{"formula": "alpha-quartz SiO₂", "case": "complex formed by a substitutional aluminum impurity at the silicon site and a substitutional fluorine impurity at the oxygen site, q = 0, point group C1", "xc": "HSE06 at r2SCAN's lattice", "average Al–O bond length over 3 bonds to the defect Al [angstrom]": 1.688, "F-Si bond distance at the defect site [angstrom]": 1.649}